Relaxed structures from a DFT study of AlH2(Me-amd) adsorbed on Cu(111)

They can include metastable forms and reference structures, such as a clean host or a free molecule. Learned potentials proposed many of the starting structures, and made any amorphous part.

A slab (AlC4Cu64H11N2), relaxed in rev-vdW-DF2 with the first 32 atoms held:
82
Lattice="10.2041 0 0 -5.102 8.837 0 0 0 25" pbc="T T F"
Cu 1.276 0.736 6
Cu 3.826 0.736 6
Cu 6.378 0.736 6
Cu 8.929 0.736 6
Cu 0 2.946 6
Cu 2.551 2.946 6
Cu 5.102 2.946 6
Cu 7.653 2.946 6
Cu -1.276 5.155 6
Cu 1.275 5.155 6
Cu 3.826 5.155 6
Cu 6.378 5.155 6
Cu -2.551 7.364 6
Cu 0 7.364 6
Cu 2.551 7.364 6
Cu 5.102 7.364 6
Cu 0 0 8.083
Cu 2.551 0 8.083
Cu 5.102 0 8.083
Cu 7.653 0 8.083
Cu -1.276 2.209 8.083
Cu 1.275 2.209 8.083
Cu 3.826 2.209 8.083
Cu 6.378 2.209 8.083
Cu -2.551 4.418 8.083
Cu 0 4.418 8.083
Cu 2.551 4.418 8.083
Cu 5.102 4.418 8.083
Cu -3.827 6.628 8.083
Cu -1.276 6.628 8.083
Cu 1.276 6.628 8.083
Cu 3.826 6.628 8.083
Cu 5.069 1.495 10.143
Cu 1.243 3.693 10.149
Cu 6.341 3.699 10.139
Cu 2.517 5.893 10.126
Cu -3.865 8.119 10.124
Cu 1.247 8.121 10.133
Cu -0.037 1.478 10.199
Cu 2.512 1.489 10.157
Cu 7.636 1.486 10.179
Cu -1.306 3.699 10.153
Cu 3.792 3.706 10.151
Cu -2.59 5.919 10.16
Cu -0.028 5.911 10.155
Cu 5.065 5.917 10.15
Cu -1.32 8.123 10.158
Cu 3.809 8.144 10.162
Cu 2.499 7.346 12.148
Cu 1.269 0.76 12.248
Cu 3.805 0.773 12.214
Cu 6.311 0.751 12.207
Cu -0.03 2.994 12.215
Cu 2.511 2.975 12.218
Cu 5.052 2.975 12.217
Cu 7.596 3.007 12.208
Cu -1.316 5.188 12.223
Cu 1.23 5.171 12.216
Cu 3.78 5.177 12.232
Cu 6.331 5.159 12.205
Cu -2.589 7.387 12.246
Cu -0.042 7.386 12.204
Cu 5.06 7.367 12.244
Cu 8.857 0.831 12.345
H -3.864 8.105 13.175
H 8.881 0.982 14.014
Al 3.571 8.093 14.204
H 0.341 7.922 15.114
H -3.635 7.116 15.432
H 0.637 6.255 15.643
N 2.331 7.542 15.565
N 4.509 7.247 15.654
H 5.795 5.554 15.761
C 0.926 7.307 15.812
C 5.769 6.631 16.006
C 3.328 6.902 16.19
H 3.038 4.883 16.779
H 0.637 7.592 16.839
H 5.998 6.753 17.079
C 3.143 5.873 17.255
H 2.234 6.062 17.839
H 4.01 5.831 17.926

A slab (AlC4Cu64H11N2), relaxed in rev-vdW-DF2 with the first 32 atoms held:
82
Lattice="10.2041 0 0 -5.102 8.837 0 0 0 25" pbc="T T F"
Cu 1.276 0.736 6
Cu 3.826 0.736 6
Cu 6.378 0.736 6
Cu 8.929 0.736 6
Cu 0 2.946 6
Cu 2.551 2.946 6
Cu 5.102 2.946 6
Cu 7.653 2.946 6
Cu -1.276 5.155 6
Cu 1.275 5.155 6
Cu 3.826 5.155 6
Cu 6.378 5.155 6
Cu -2.551 7.364 6
Cu 0 7.364 6
Cu 2.551 7.364 6
Cu 5.102 7.364 6
Cu 0 0 8.083
Cu 2.551 0 8.083
Cu 5.102 0 8.083
Cu 7.653 0 8.083
Cu -1.276 2.209 8.083
Cu 1.275 2.209 8.083
Cu 3.826 2.209 8.083
Cu 6.378 2.209 8.083
Cu -2.551 4.418 8.083
Cu 0 4.418 8.083
Cu 2.551 4.418 8.083
Cu 5.102 4.418 8.083
Cu -3.827 6.628 8.083
Cu -1.276 6.628 8.083
Cu 1.276 6.628 8.083
Cu 3.826 6.628 8.083
Cu 5.066 1.493 10.142
Cu 7.622 1.491 10.142
Cu -1.306 3.703 10.14
Cu 3.792 3.703 10.14
Cu 2.519 5.907 10.145
Cu -3.858 8.12 10.127
Cu 1.242 8.118 10.144
Cu -0.021 1.482 10.157
Cu 2.508 1.485 10.172
Cu 1.234 3.698 10.165
Cu 6.354 3.695 10.15
Cu -2.586 5.92 10.164
Cu -0.032 5.909 10.158
Cu 5.07 5.92 10.159
Cu -1.318 8.119 10.167
Cu 3.805 8.127 10.174
Cu 3.805 0.771 12.218
Cu 6.329 0.755 12.192
Cu 8.87 0.787 12.244
Cu -0.049 2.967 12.242
Cu 2.513 2.972 12.211
Cu 5.056 2.969 12.198
Cu 7.623 2.97 12.242
Cu -1.315 5.18 12.219
Cu 1.239 5.184 12.22
Cu 3.783 5.179 12.209
Cu 6.336 5.159 12.197
Cu -0.039 7.388 12.225
Cu 2.509 7.386 12.198
Cu 1.231 0.758 12.28
Cu -2.592 7.39 12.263
Cu 5.068 7.385 12.251
H -3.87 8.115 13.202
Al -1.194 2.316 14.445
H 5.279 3.36 15.03
H 2.68 7.493 15.016
H 6.56 4.586 15.078
H 4.416 7.85 15.143
N 7.274 2.642 15.249
H 0.053 2.999 15.187
N 8.314 0.704 15.268
H 5.445 0.161 15.402
C 6.243 3.623 15.503
C 3.425 8.134 15.524
C 7.188 1.352 15.602
C 5.988 0.697 16.202
H 5.304 1.428 16.647
H 6.074 3.769 16.585
H 3.397 7.907 16.605
H 1.174 8.793 16.959

A slab (AlC4Cu64H11N2), relaxed in rev-vdW-DF2 with the first 32 atoms held:
82
Lattice="10.2041 0 0 -5.102 8.837 0 0 0 25" pbc="T T F"
Cu 1.276 0.736 6
Cu 3.826 0.736 6
Cu 6.378 0.736 6
Cu 8.929 0.736 6
Cu 0 2.946 6
Cu 2.551 2.946 6
Cu 5.102 2.946 6
Cu 7.653 2.946 6
Cu -1.276 5.155 6
Cu 1.275 5.155 6
Cu 3.826 5.155 6
Cu 6.378 5.155 6
Cu -2.551 7.364 6
Cu 0 7.364 6
Cu 2.551 7.364 6
Cu 5.102 7.364 6
Cu 0 0 8.083
Cu 2.551 0 8.083
Cu 5.102 0 8.083
Cu 7.653 0 8.083
Cu -1.276 2.209 8.083
Cu 1.275 2.209 8.083
Cu 3.826 2.209 8.083
Cu 6.378 2.209 8.083
Cu -2.551 4.418 8.083
Cu 0 4.418 8.083
Cu 2.551 4.418 8.083
Cu 5.102 4.418 8.083
Cu -3.827 6.628 8.083
Cu -1.276 6.628 8.083
Cu 1.276 6.628 8.083
Cu 3.826 6.628 8.083
Cu 2.519 1.493 10.147
Cu 7.62 1.48 10.149
Cu -1.315 3.7 10.143
Cu 1.245 3.702 10.141
Cu 6.345 3.701 10.144
Cu -3.858 8.12 10.149
Cu 1.243 8.126 10.126
Cu -0.042 1.491 10.157
Cu 5.081 1.483 10.167
Cu 3.804 3.694 10.162
Cu -2.584 5.909 10.152
Cu -0.026 5.919 10.154
Cu 2.516 5.917 10.159
Cu 5.07 5.91 10.151
Cu -1.295 8.115 10.164
Cu 3.782 8.127 10.177
Cu 1.234 0.761 12.209
Cu 3.761 0.769 12.209
Cu -0.035 2.981 12.194
Cu 2.514 2.969 12.218
Cu 7.6 2.97 12.207
Cu -1.317 5.186 12.189
Cu 1.234 5.156 12.21
Cu 3.79 5.176 12.217
Cu 6.338 5.18 12.217
Cu -2.592 7.388 12.218
Cu 2.499 7.377 12.244
Cu 5.064 7.385 12.203
Cu 6.349 0.767 12.277
Cu 8.898 0.785 12.262
Cu 5.076 2.965 12.255
Cu -0.043 7.386 12.254
H 1.228 8.129 13.193
Al 7.164 1.844 14.477
H -0.49 4.774 14.996
H 3.56 7.64 14.975
N 8.729 0.879 15.116
H -2.234 5.07 15.123
H 5.206 8.288 15.106
N -1.729 3.058 15.245
H 1.197 1.902 15.342
H 5.844 1.693 15.368
C -0.915 2.034 15.517
C -1.414 4.446 15.505
C 4.167 8.418 15.459
C 0.447 2.136 16.119
H 0.65 3.142 16.503
H 4.143 8.239 16.549
H -1.31 4.646 16.586
H 0.575 1.404 16.928

A slab (AlC4Cu64H11N2), relaxed in rev-vdW-DF2 with the first 32 atoms held:
82
Lattice="10.2041 0 0 -5.102 8.837 0 0 0 25" pbc="T T F"
Cu 1.276 0.736 6
Cu 3.826 0.736 6
Cu 6.378 0.736 6
Cu 8.929 0.736 6
Cu 0 2.946 6
Cu 2.551 2.946 6
Cu 5.102 2.946 6
Cu 7.653 2.946 6
Cu -1.276 5.155 6
Cu 1.275 5.155 6
Cu 3.826 5.155 6
Cu 6.378 5.155 6
Cu -2.551 7.364 6
Cu 0 7.364 6
Cu 2.551 7.364 6
Cu 5.102 7.364 6
Cu 0 0 8.083
Cu 2.551 0 8.083
Cu 5.102 0 8.083
Cu 7.653 0 8.083
Cu -1.276 2.209 8.083
Cu 1.275 2.209 8.083
Cu 3.826 2.209 8.083
Cu 6.378 2.209 8.083
Cu -2.551 4.418 8.083
Cu 0 4.418 8.083
Cu 2.551 4.418 8.083
Cu 5.102 4.418 8.083
Cu -3.827 6.628 8.083
Cu -1.276 6.628 8.083
Cu 1.276 6.628 8.083
Cu 3.826 6.628 8.083
Cu -0.034 1.49 10.135
Cu 2.52 1.492 10.12
Cu -1.304 3.7 10.134
Cu 1.242 3.703 10.139
Cu 3.788 3.694 10.127
Cu 6.341 3.698 10.141
Cu 5.068 5.912 10.132
Cu -3.855 8.128 10.132
Cu 5.09 1.479 10.157
Cu 7.602 1.479 10.169
Cu -2.579 5.915 10.152
Cu -0.037 5.921 10.158
Cu 2.509 5.946 10.184
Cu -1.292 8.106 10.152
Cu 3.767 8.112 10.17
Cu 1.242 8.116 10.252
Cu 1.235 0.769 12.204
Cu 3.756 0.79 12.17
Cu 8.919 0.787 12.171
Cu -0.039 2.965 12.208
Cu 2.506 2.97 12.205
Cu 5.041 2.991 12.187
Cu 7.616 2.99 12.181
Cu -1.346 5.142 12.2
Cu 1.233 5.142 12.187
Cu 3.799 5.156 12.164
Cu 6.332 5.179 12.205
Cu -2.625 7.397 12.205
Cu 5.089 7.388 12.165
Cu 6.342 0.812 12.33
Cu -0.092 7.31 12.28
Cu 2.535 7.391 12.385
H -0.085 7.048 13.913
Al -0.382 8.737 14.243
N 2.731 7.622 14.393
H 3.432 5.656 14.531
N 6.491 0.683 14.567
H 5.491 2.524 14.738
H 4.635 6.871 15.013
H 7.226 2.632 15.067
C 3.561 6.615 15.059
C 2.38 8.692 15.062
C 6.335 2 15.215
H 3.863 0.135 15.57
H 3.267 6.456 16.108
H 8.518 1.265 16.293
H 6.114 1.917 16.292
C 8.129 0.239 16.368
H 3.862 8.42 16.623
H 7.4 0.229 17.193
